DFT results

Task: estimate the HSE06@PBE result for InGa3O6 (space group R3, No. 146) (biaxially strained by +3% in the (0001) plane).
Answer: theoretical bandgap 3.50 eV
In the lab, (In0.25Ga0.75)2O3 (alloy) shows a band gap of 4.55 eV (film).

Q: What does HSE06@PBE give for a freestanding sheet of MoTe4Br (ε_yy = +2%, other strain components zero, y in-plane and ⊥ shortest lattice vector)?
A: The EA is 3.75 eV.